FeNiTlTeS (C2221); DFT-LDA (remark: not the ground state); electronic density of states near the Fermi level (within about 0.4 eV) 0.767 states/eV per atom; spin polarization around the Fermi energy 2.31 %; maximum atom-resolved spin moment 1.728 μB
A15 Ti3Ir (Pm-3n), Hg substituting for Ir, 1 in 8; DFT (PBEsol); electronic density of states near the Fermi level (within about 0.4 eV) 1.290 states/eV per atom
CoNi2Al3 (No. 164), neutral Ni-site vacancy (V_Ni), 36-atom host supercell; DFT (PBE); electronic density of states near the Fermi level (within about 0.4 eV) 0.559 states/eV per atom
TaSi2 (No. 151), Mo dopant on a Ta site (Mo_Ta), 1 of 9 replaced; DFT (PBEsol); electronic density of states near the Fermi level (within about 0.4 eV) 0.304 states/eV per atom
Fe2Ni2AuCu (No. 6); AM05; electronic density of states near the Fermi level (within about 0.4 eV) 0.905 states/eV per atom; spin polarization around the Fermi energy -58.36 %; maximum atom-resolved spin moment 2.674 μB
CSi3 (No. 160), As dopant on a Si site (As_Si) (next to 3 C), 1 of 21 replaced; GFN1-xTB (tight binding); electronic density of states near the Fermi level (within about 0.4 eV) 0.180 states/eV per atom
HfVPd2Ni4Ge4 (No. 107); DFT (PBE); electronic density of states near the Fermi level (within about 0.4 eV) 0.839 states/eV per atom
TaSiCSn (No. 25), neutral Sn-site vacancy (V_Sn), 32-atom host supercell; DFT (PBE); electronic density of states near the Fermi level (within about 0.4 eV) 0.445 states/eV per atom